PBEsol predicts that VHfB4 (#51) ((2+2) SL) has a density of states within about 0.4 eV of the Fermi level of 0.356 states/eV per atom, a shear modulus (Hill average) of 228.3 GPa, a Young's modulus (Hill average) of 534.9 GPa, a Poisson's ratio (Hill average) of 0.171, a longitudinal speed of sound in a polycrystal of 8.182 km/s and a transverse speed of sound in a polycrystal of 5.153 km/s.
PBEsol gives HfZrZnIn (I4/mmm) a density of states within about 0.4 eV of the Fermi level of 0.779 states/eV per atom, a shear modulus (Hill average) of 51.88 GPa, a Young's modulus (Hill average) of 134.5 GPa, a highest zone-centre vibration of the computed cell of 205.2 cm⁻¹, an energy of mixing from Zr2ZnIn and Hf2ZnIn in the P4/mmm structure of -2.364 meV/atom and a Poisson's ratio (Hill average) of 0.296.
optPBE-vdW predicts that V2NbRu (P4/mmm) has a density of states within about 0.4 eV of the Fermi level of 0.735 states/eV per atom.
PBEsol predicts that PtIrSr2Ge6 (#38) has a density of states within about 0.4 eV of the Fermi level of 0.314 states/eV per atom, a shear modulus (Hill average) of 45.04 GPa, a Young's modulus (Hill average) of 116.4 GPa, a highest zone-centre vibration of the computed cell of 254.1 cm⁻¹, an energy of mixing from SrIrGe3 and SrPtGe3 in the I4mm structure of -5.621 meV/atom and a Poisson's ratio (Hill average) of 0.292.
HSE06 predicts that IrRu2CoSc2 (#12) has a density of states within about 0.4 eV of the Fermi level of 0.469 states/eV per atom, a spin polarisation near the Fermi level of 3.33 %, a highest zone-centre vibration of the computed cell of 331.1 cm⁻¹ and a largest spin moment on one atom of 2.009 μB.
SG4 gives Ta4Al3GaB4 (Cm) a density of states within about 0.4 eV of the Fermi level of 0.353 states/eV per atom and an energy of mixing from TaAlB and TaGaB in the Cmcm structure of -1.067 meV/atom.
WC gives AuCuBa2 (#194) a density of states within about 0.4 eV of the Fermi level of 0.767 states/eV per atom.
LDA predicts that PdNiCr8 (#65) has a density of states within about 0.4 eV of the Fermi level of 0.989 states/eV per atom and a largest spin moment on one atom of 0.018 μB.
TPSS gives NbZrN2 (#174) (in the unit cell of ZrWN2) a density of states within about 0.4 eV of the Fermi level of 0.408 states/eV per atom.
r2SCAN gives ZrHfB4 (#51) ((2+2) SL) a density of states within about 0.4 eV of the Fermi level of 0.092 states/eV per atom.
r2SCAN predicts that MgGaN (P4/nmm) has a density of states within about 0.4 eV of the Fermi level of 0.067 states/eV per atom.
PBEsol gives Zr5HfC3N3 (#156) a density of states within about 0.4 eV of the Fermi level of 0.261 states/eV per atom, a shear modulus (Hill average) of 145.7 GPa, a Young's modulus (Hill average) of 364.4 GPa, an elastic constant C11 of 461.5 GPa, an elastic constant C12 of 144.9 GPa and an elastic constant C13 of 122.9 GPa.
r2SCAN+SOC predicts that HfLu2N3 (#164) has a density of states within about 0.4 eV of the Fermi level of 0.166 states/eV per atom.
MS0 predicts that In3Cr2NbHf6 (#65) has a density of states within about 0.4 eV of the Fermi level of 0.684 states/eV per atom and an energy of mixing from Hf2CrIn and Hf2NbIn in the P4/mmm structure of 21.10 meV/atom.
r2SCAN predicts that Cu4MgP2 (#136) (-2.4% (001) biaxial strain) has a density of states within about 0.4 eV of the Fermi level of 0.129 states/eV per atom, an energy relative to the unstrained cell of 8.877 meV/atom and a mean in-plane stress, positive in tension of -4.705 GPa.
PBEsol predicts that Ta2Ru6Al3Zn (I4mm) has a density of states within about 0.4 eV of the Fermi level of 0.536 states/eV per atom, a shear modulus (Hill average) of 116.4 GPa, a Young's modulus (Hill average) of 299.6 GPa, a highest zone-centre vibration of the computed cell of 364.6 cm⁻¹, a Poisson's ratio (Hill average) of 0.287 and a longitudinal speed of sound in a polycrystal of 5.954 km/s.
optB88-vdW gives GeSe2 (germanium(IV) selenide) (#164) (remark: doubtful) a density of states within about 0.4 eV of the Fermi level of 0.361 states/eV per atom.
HSE06 predicts that RuNi3Nb8 (#12) has a density of states within about 0.4 eV of the Fermi level of 0.728 states/eV per atom.
PBEsol gives Ir4Ru2CrTi (#123) a density of states within about 0.4 eV of the Fermi level of 0.828 states/eV per atom, a shear modulus (Hill average) of 190.7 GPa, a Young's modulus (Hill average) of 479.6 GPa, an elastic constant C11 of 627.5 GPa, an elastic constant C12 of 112.7 GPa and an elastic constant C13 of 247.3 GPa.
PBEsol predicts that enargite (Cu3AsS4) has a density of states within about 0.4 eV of the Fermi level of 0.211 states/eV per atom.
r2SCAN-L predicts that Cd4PtCu (#123) has a density of states within about 0.4 eV of the Fermi level of 0.397 states/eV per atom.
LDA gives HgZnZr2Sc8 (#139) a density of states within about 0.4 eV of the Fermi level of 1.440 states/eV per atom.
r2SCAN predicts that Ti6AlSiC4 (P-6m2) has a density of states within about 0.4 eV of the Fermi level of 0.306 states/eV per atom.
vdW-DF3-opt2 predicts that Mg3Y6Cu2Ni (Cmmm) (-1% biaxial strain in the (010) plane) has a density of states within about 0.4 eV of the Fermi level of 0.859 states/eV per atom.
PBEsol predicts that Sn4Ge3Pb2Si (#160) has a density of states within about 0.4 eV of the Fermi level of 0.197 states/eV per atom.
r2SCAN predicts that Cr2MnMo3V6 (#65) has a density of states within about 0.4 eV of the Fermi level of 0.761 states/eV per atom.
HSE12s predicts that CaCu2In (Pmma) has a density of states within about 0.4 eV of the Fermi level of 0.332 states/eV per atom.
r2SCAN+SOC gives La6AsP3Se2 (C2) (+2.4% biaxial strain in the (100) plane, other dimensions held) a density of states within about 0.4 eV of the Fermi level of 0.356 states/eV per atom, an energy relative to the unstrained cell of 16.41 meV/atom and a mean in-plane stress, positive in tension of 3.682 GPa.
r2SCAN gives Ga3AlSb3N (Pmm2) a density of states within about 0.4 eV of the Fermi level of 0.109 states/eV per atom.
r2SCAN+SOC gives Zn4Cu6VTa (#139) (under an applied pressure of 15 GPa) a density of states within about 0.4 eV of the Fermi level of 0.439 states/eV per atom.
vdW-DF-cx gives Fe2As2O7 (#12) a density of states within about 0.4 eV of the Fermi level of 0.471 states/eV per atom, a spin polarisation near the Fermi level of -88.47 % and a largest spin moment on one atom of 3.730 μB.
HSE06 gives HfTaNbAu (I4/mmm) a density of states within about 0.4 eV of the Fermi level of 0.680 states/eV per atom, a shear modulus (Hill average) of 58.30 GPa, a Young's modulus (Hill average) of 156.9 GPa, a highest zone-centre vibration of the computed cell of 218.1 cm⁻¹, an energy of mixing from Ta2NbAu and Hf2NbAu in the P4/mmm structure of -15.78 meV/atom and a Poisson's ratio (Hill average) of 0.346.